Crystal & Symmetry & Case & Functional & Remark & Result \\
\hline
Cd2ZnSe3 & - & (110) film, about 8 Å thick ({21-30} on the underlying hexagonal axes), with S for the outermost Se & r2SCAN & - & calculated band gap 2.18 eV \\
tetragonal Cu9 Ga2 Zn1 & P4/mmm & neutral Cu monovacancy (site 2 of 4), 48 atoms/cell & r2SCAN & - & density of states within about 0.4 eV of the Fermi level 0.284 states/eV per atom \\
trigonal Ca1 Ge1 Pt1 & P31m & neutral Pt monovacancy (next to 3 Ca and 6 Ge), 27 atoms/cell & r2SCAN+SOC & - & density of states within about 0.4 eV of the Fermi level 0.509 states/eV per atom \\
Mg3MoN4 & C2/m & (001) surface, 12.1 Å film & PBEsol & - & electron affinity 2.43 eV \\
monoclinic C6 Ge1 Si6 Sn1 & Cm & neutral Sn interstitial, 28-atom supercell, elemental reference states & PET-MAD-S 1.6 (machine-learned potential) & - & formation energy 10.41 eV \\
monoclinic NdO2 (neodymium dioxide) & C2/m & (0 1 0) facet, 6.0 Å thick & r2SCAN & - & largest spin moment on one atom 2.721 μB \\
Ti3NbC2N2 & Pm & neutral Nb-on-Ti antisite (site 2 of 4), 32-atom cell, from the pure elements & r2SCAN+SOC & - & formation energy 1.29 eV \\
monoclinic I2 Se2 Zr1 & C2/m & freestanding sheet, 4L & r2SCAN+D3(BJ) & - & electron affinity 4.52 eV \\
rhombohedral Ag1 In1 Pd2 Sc4(10-10) & R-3m & 6.8 Å thick & rev-vdW-DF2 & doubtful: it includes the strain energy of another functional's geometry & surface energy 1.41 J/m2 \\
tetragonal Hg2 Te3 Zn1 & I-4m2 & - & PET-MAD-S 1.6 (machine-learned potential) & - & shear modulus (Hill average) 15.56 GPa; Young's modulus (Hill average) 41.54 GPa; elastic constant C11 66.19 GPa; elastic constant C12 22.32 GPa; elastic constant C13 36.18 GPa; elastic constant C33 56.19 GPa \\
monoclinic Cd3 S2 Te1 & Cm & neutral S monovacancy (site 1 of 4), 36-atom supercell, elemental reference states & r2SCAN & - & formation energy 3.14 eV \\
In5Al2Sb7 & P1 & neutral Sb-on-In antisite (site 2 of 3), 42-atom cell, from the pure elements & r2SCAN+SOC & doubtful: it includes the strain energy of another functional's geometry & formation energy 1.69 eV \\